Simulation summary

Task: estimate the r²SCAN with HSE06 band edges result for calcium on the germanium site in zincblende Ge$_{0.5}$Si$_{0.5}$ (remark: a further charge may be stable).
Answer: maximum stable charge state 0.00 e and lowest stable charge state -2 e

Q: What does transition-state theory on optB88-vdW//r²SCAN+rVV10 give for bis(cyclopentadienyl)dihydridomolybdenum adsorbed on a full inhibitor layer of (dimethylamino)trimethylsilane (bound by SiMe3(NMe2) + H* → SiC3H9* + C2H7N; 2.8 per nm²) on a-SiO$_{2}$ with a surface OH coverage of 4.1 per nm² (1.45 nm² cell, gas at 10 Pa) (remark: not checked against measurements; one patch of a glass that a learned potential made; the slab has a lower form; with estimated vibrations)?
A: The base-10 logarithm of the equilibrium fractional coverage of the intact adsorbate at 250 °C, without reactions is -6.3.

Task: estimate the r2SCAN result for a Ga atom (bonded to 4 O; 3.35 Å from the defect) at an O vacancy holding one H (charge +1; as H on metal; the missing O was bonded to 2 Ga and 1 Zn; nearest metals Ga at 1.9 Å, Zn at 1.9 Å, Ga at 2.4 Å, Ga at 2.4 Å and Ga at 3.4 Å) in a-InGaZnO (In:Ga:Zn = 2:1:1) (remark: not checked against measurements; a learned potential made the glass; without the cell's charged background, about 0.2 eV higher per unit of positive charge; with the core hole its sign may differ).
Answer: initial-state Ga 1s core-level binding energy shift relative to the Ga average in the defect-free film -0.04 eV and Ga 1s binding energy shift without final-state effects, relative to the same atom in the absence of the defect 0.10 eV

Q: What does LAK on r²SCAN geometries give for an O atom (bonded to 2 Ga and 1 Zn; 3.89 Å from the defect) at an O vacancy (charge 0; the missing O was bonded to 1 In, 1 Ga and 1 Zn; nearest metals In at 1.5 Å, Zn at 1.7 Å, Ga at 2.7 Å, Zn at 2.9 Å and Zn at 3.5 Å) in amorphous InGaZnO4 of low density (4.75 g/cm³) (remark: such values missed their lab check; a learned potential made the glass; includes a lasting rearrangement of the glass)?
A: The C_Q(¹⁷O) is -4.19 MHz.

Q: What does rev-vdW-DF2 give for the decomposition of chemisorbed or physisorbed CH$_{3}$NC to surface-bound CH$_{2}$NC and H on Al/Ir-terminated IrAl(110) (remark: not checked against measurements)?
A: The Δ$_{r}$E for separately adsorbed species is 0.29 eV.

Task: estimate the LDA on r²SCAN+rVV10 geometries result for a vacuum-separated HfO$_{2}$ (001) slab containing 6 cation planes and constructed from the non-centrosymmetric orthorhombic structure (space group Pca2_1) (polar axis c, with 2 HCl taken up on each face per 26 Å² cell, faces named by its polarization as cut) (remark: not checked against measurements).
Answer: ΔE$_{bulk}$ of the parent phase relative to the m-phase (P21/c) 48.6 meV per cation

Q: What does RPBE//rev-vdW-DF2 give for the dissociation of SiI$_{3}$N(C(CH$_{3}$)(NCH$_{3}$))(CH$_{3}$)* into SiI$_{2}$N(C(CH$_{3}$)(NCH$_{3}$))(CH$_{3}$)* and I* on Si-terminated CoSi$_{2}$(111) (remark: a lower, chelated state may have been missed; the reactant is unbound in this method, so this means little)?
A: The activation energy from the adsorbed reactant is 0.64 eV.

Q: What does PBE0-D3(BJ)//ωB97X-D3(BJ) give for an intermediate in the gas-phase ligand metathesis BBr$_{3}$ + AlH$_{3}$ → BHBr$_{2}$ + AlH$_{2}$Br (singlet, with both the old and the new bonds) (remark: not checked against measurements)?
A: The H − H(separated reactants) at 298 K is -122.2 kJ/mol.

Task: estimate the transition-state theory on optB88-vdW//r²SCAN+rVV10 result for the reaction Ru(tmm)(CO)3 → Ru(tmm)(CO)3* (between the inhibitors; Ru(tmm)(CO)3 = tricarbonyl(trimethylenemethane)ruthenium) at a full inhibitor layer of butylamine (bound by BuNH2 → C4H10N* + ½ H2; 2.5 per nm²) on bare Ru(0001) slab (1.57 nm² cell, gas at 10 Pa) (remark: not checked against measurements; from a constrained structure, not a true saddle; the inhibitors move aside, over an unknown barrier; the top may be a constrained point on the way into the layer; with estimated vibrations).
Answer: common logarithm of the net per-site reaction rate in s⁻¹ at 150 °C, competition from other reactions ignored -6.9, common logarithm of the net per-site reaction rate in s⁻¹ at 250 °C, competition from other reactions ignored -5.7 and common logarithm of the net per-site reaction rate in s⁻¹ at 350 °C, competition from other reactions ignored -4.9

Task: estimate the r2SCAN result for boron on the magnesium site paired with boron on the magnesium site in B1 MgO (charge 0, C2 symmetry, local vibrational mode: the highest of 6, shared by the defect's B and B) (remark: its lab check passed, but had no case like this; the structure may be metastable in r2SCAN).
Answer: vibrational frequency in the harmonic approximation 1344 cm-1 and ω$_{harm}$ (¹¹B → ¹⁰B at both defect B atoms) 1407 cm-1

Q: What does PBE0-D3(BJ)//ωB97X-D3(BJ) give for the CHF$_{2}$CF$_{2}$ + CH$_{2}$F dissociation channel of the isolated CHF$_{2}$CF$_{2}$CH$_{2}$F molecule (parent molecule: 1,1,2,2,3-pentafluoropropane) (remark: not checked against measurements)?
A: The bond dissociation energy at 0 K is 3.82 eV.

Q: What does rev-vdW-DF2 give for the reaction MoO(EtCp)* → MoO* + (EtCp)* on Mo(110) (remark: this method puts whole depositions too far uphill)?
A: The Δ$_{r}$E for separately adsorbed species is 0.44 eV.

Q: What does RPBE//r²SCAN+rVV10 give for the reaction H2(g) → H* + H* (dissociative adsorption; H goes to the In adatom and H to the In rest atom) at an adatom and the nearest rest atom (bare In and bare In) on In-adatom-stabilized clean InN(0001)-(2×2) surface (1.30 nm² cell) (remark: r2SCAN+rVV10 missed its lab check on barriers; its electronic state is in doubt; the path was followed in a higher electronic state)?
A: The apparent barrier referenced to separated reactants is 0.78 eV.

Task: estimate the ωB97X-D3(BJ) result for the bimolecular gas-phase addition step HCHO + WO$_{2}$Cl$_{2}$ → W(HCOO)(OH)Cl$_{2}$.
Answer: H···C distance for the cleaved bond in the product 3.54 angstrom, Mayer bond order of the broken H-C bond in the product 0.00, product H-O bond length (bond formed by the reaction) 0.97 angstrom, Mayer's bond order for the new hydrogen-oxygen bond in the reaction product 0.94, product C-O bond length (bond formed by the reaction) 1.25 angstrom and Mayer's bond order for the new carbon-oxygen bond in the reaction product 1.52

Q: What does r²SCAN+rVV10//rev-vdW-DF2 give for the reaction CH2N* → CH2* + N* on Co/Si-terminated CoSi(100) (remark: not checked against measurements; the energy of spin polarization is rev-vdW-DF2's; the slab's lower magnetic state isn't used)?
A: The Δ$_{r}$E for separately adsorbed species is 0.30 eV.

Task: estimate the r²SCAN+rVV10 result for Sc in place of Al paired with Sc in place of Al at the 180° domain wall on (10-10) in wurtzite AlN (the zigzag inversion boundary IDB*, charge 0, defect at (0.333, 0.667, 0) and (-0.667, -0.333, 0) of the non-polar parent's cell, one defect per 185 Å² of wall) (remark: not checked against measurements).
Answer: defect-to-DW binding energy (positive means attraction) 0.074 eV and magnitude of ΔE between the domains on either side of the wall 0.000 eV

Q: What does r²SCAN+rVV10 give for the 8-formula-unit BaTiO$_{3}$ perovskite supercell with 6 Sn substituted for Ti (one quasi-random cell, stress-free, space group P4mm) (remark: not checked against measurements)?
A: The average Ba bond length is 2.894 angstrom, the shortest Ba bond length is 2.856 angstrom, the effective coordination number (ECN) of barium is 12.0, the largest deviation of Ba from its ideal lattice site is 0.04 angstrom, the average Sn bond length is 2.058 angstrom and the shortest Sn bond length is 2.034 angstrom.

Task: estimate the transition-state theory on r²SCAN+rVV10 result for the reaction [C8H17S]* + MoCl5 → Cl* + [C8H17S]MoCl4 at a full inhibitor layer of 1-octanethiol (bound by OctSH + OH* → C8H17S* + H2O; 4.5 per nm²), less one molecule per cell, on amorphous Al2O3 with 7.2 OH per nm² (1.11 nm² cell, gas at 10 Pa) (remark: not checked against measurements; from a constrained structure, not a true saddle; in the adsorbed product the ligand only bridges to the surface; one patch of a glass that a learned potential made; the slab has a lower form; the true top may be higher; with estimated vibrations).
Answer: log10(k$_{rev}$/s⁻¹) at 400 °C 6.6

Task: estimate the PBE0-D3(BJ)//ωB97X-D3(BJ) result for dissociative electron attachment to gas-phase HfI$_{2}$ yielding I⁻ and HfI (remark: not checked against measurements).
Answer: 0 K thermochemical threshold energy 0.90 eV

Q: What does PBE0-D3(BJ) on r²SCAN+rVV10 geometries give for the reaction Si-H + H2 → Si-H + H2 of one molecule with one Si-H bond in hydrogenated amorphous silicon nitride (a-SiN:H, 20 at.% H, Si$_{44}$N$_{62}$H$_{26}$ supercell) (mean over 3 typical bonds) (remark: barely checked against measurements; the glass is a bond-switching model; probably about 0.2 eV too low, to judge by coupled cluster on molecules; at some sites a higher saddle may lie on the way)?
A: The E$_{TS}$ (vs. free gas + empty glass) is 2.53 eV and the reaction barrier measured from the molecule's most stable state beside the bond is 2.45 eV.

Task: estimate the r²SCAN+rVV10 result for the reaction La* + 3 F* + SiI4(g) → La vacancy + LaF2I(g) + SiFI3(g) at a top La atom (originally bonded to 9 F) on LaF3(0001) (1.33 nm² cell) (remark: this method missed its lab check on which materials etch).
Answer: overall reaction energy, normalized per atom removed 5.70 eV

Q: What does PBEsol ΔSCF on r²SCAN+rVV10 geometries give for a surface Ti atom (bonded to 8 Si, and to O of the adsorbate; level with the adsorbate-free surface's top heavy atom; one of 2 alike) beside intact adsorbed EtCOOH on clean C54-TiSi$_{2}$(001) (coverage 0.64 per nm²) (remark: its lab check passed, but had no case like this; the thin slab distorts; the surface is metastable, as it has a lower form; its calibration, in a metal, may not carry over; a bond of the surface opens)?
A: The Ti 2p3/2 core-electron binding energy (CEBE) from E$_{F}$ on a scale anchored to one measured line is 453.88 eV.

Task: estimate the HSE06 on r²SCAN+rVV10 geometries result for a vacuum-separated ZrO$_{2}$ (001) slab containing 8 cation planes and constructed from the non-centrosymmetric orthorhombic structure (space group Pca2_1) (polar axis c, with 2 H2O taken up on each face per 27 Å² cell, faces named by its polarization as cut) (remark: not checked against measurements).
Answer: ΔE$_{bulk}$ of the parent phase relative to the m-phase (P21/c) 62.7 meV per cation

Q: What does a collision-limit estimate on r²SCAN-D4//PBE0-D3(BJ) give for the gas-phase reaction ScMe3 → ScMe2 + Me (remark: not checked against measurements)?
A: The upper bound on log10(k∞/s⁻¹) at 200 °C is -12.2, the upper bound on log10(k∞/s⁻¹) at 300 °C is -7.1 and the upper bound on log10(k∞/s⁻¹) at 400 °C is -3.6.